Computed values

transition-state theory on r2SCAN+rVV10 run on bare Cu(111), reaction [C6H6N]* + HfCp2Me2 → Me* + [C6H6N]Hf(C5H5)2Me (HfCp2Me2 = bis(cyclopentadienyl)dimethylhafnium) at a full inhibitor layer of aniline (bound by aniline → C6H6N* + ½ H2; 5.4 per nm²), less one molecule per cell,, 1.48 nm² cell, gas at 10 Pa (remark: not checked against measurements; a surface atom is drawn up, over an unknown barrier; an inhibitor lifts off the surface, over an unknown barrier; from a constrained structure, not a true saddle; with estimated vibrations) finished: Arrhenius activation energy for reaction from the adsorbed state (250 °C) = 1.69 eV, log10(A / s⁻¹) for the reaction from the adsorbed state at 250 °C = 12.0, common logarithm of the forward reaction rate coefficient (per second, from the adsorbed state) at 250 °C = -4.2, decadic logarithm of the reverse reaction rate constant, k in s⁻¹, at 250 °C = 6.8, base-10 logarithm of the reactive sticking coefficient, 250 °C = -17.8
transition-state theory on ωB97M-V//r2SCAN+rVV10 run on amorphous HfO2 with 6.7 OH/nm², Si3H8 adsorbed, 1.19 nm² cell (remark: not checked against measurements; one patch of a glass that a learned potential made) finished: Arrhenius parameter Ea of molecular desorption at 250 °C = 0.77 eV, log10(k_des/s⁻¹) for molecular desorption at 150 °C = 7.8, log10(k_des/s⁻¹) for molecular desorption at 250 °C = 9.6, log10(k_des/s⁻¹) for molecular desorption at 350 °C = 10.8, log10(k_des/s⁻¹) for molecular desorption at 450 °C = 11.6
transition-state theory on r2SCAN+rVV10 run on NH-terminated TiN(111) (a full NH monolayer on the sites of the next N layer), reaction N-H* + Ru(dmbd)(CO)3 → N-Ru(CO)3(dmbd·H)* (Ru(dmbd)(CO)3 = tricarbonyl(2,3-dimethylbutadiene)ruthenium), 0.93 nm² cell, gas at 10 Pa (remark: this method missed its lab check on sticking probabilities; a structure isn't fully relaxed; crowded by its periodic images; the path was followed in a higher electronic state; with estimated vibrations) finished: log10(A / s⁻¹) for the reaction from the adsorbed state at 250 °C = 14.4, common logarithm of the forward reaction rate coefficient (per second, from the adsorbed state) at 250 °C = -5.2
optB88-vdW//r2SCAN+rVV10 run on clean (0001) surface of ruthenium, bis(acetylacetonato)dicarbonylruthenium adsorbed on a full inhibitor layer of butanethiol (bound by BuSH → C4H9S* + ½ H2; 5.7 per nm²), less one molecule per cell,, 1.57 nm² cell (remark: not checked against measurements) finished: adsorption energy for molecular (undissociated) adsorption, negative if favourable = -1.06 eV